Task: estimate the r2SCAN result for SrIrPdGa2 in P4/nmm.
Answer: bulk modulus 107 GPa

Task: estimate the r2SCAN+rVV10 result for monoclinic LaAgSnSe3 in P2_1/m.
Answer: bulk modulus 42 GPa

Q: What does r2SCAN+rVV10 give for orthorhombic CuGaP2Cl4 in Ccce?
A: The bulk modulus is 14 GPa.

Task: estimate the r2SCAN result for La2RuCu3 in Cm.
Answer: bulk modulus 66 GPa

Q: What does r2SCAN give for Li2RuO3 in C2/m?
A: The bulk modulus is 130 GPa.

Q: What does r2SCAN+rVV10 give for monoclinic C6H6Li2O6 in C2/m?
A: The bulk modulus is 40 GPa.

Task: estimate the r2SCAN+rVV10 result for tetragonal SrSiAs2 in I-42d.
Answer: bulk modulus 52 GPa

Q: What does r2SCAN give for ScGaS2 in P63/mmc?
A: The bulk modulus is 51 GPa.

Q: What does r2SCAN give for monoclinic SrNF in C2/m?
A: The bulk modulus is 70 GPa.

Task: estimate the r2SCAN result for tetragonal SrScSn in P4/nmm.
Answer: bulk modulus 42 GPa

Q: What does r2SCAN+rVV10 give for triclinic C5H5CoN5O3 in P-1?
A: The bulk modulus is 30 GPa.

Task: estimate the r2SCAN result for orthorhombic Ag2MgTeSe4 in Imma.
Answer: bulk modulus 65 GPa